* VMoO2 (space group R-3m, #166): r²SCAN+SOC average DOS within approximately ±0.2 eV of the Fermi level 0.592 states/eV per atom